Calculated properties

[HSE] GeSiAs2O7 in P1: calculated smallest direct gap = 5.86 eV
[HSE] LiSCN in Pnma: calculated smallest direct gap = 4.96 eV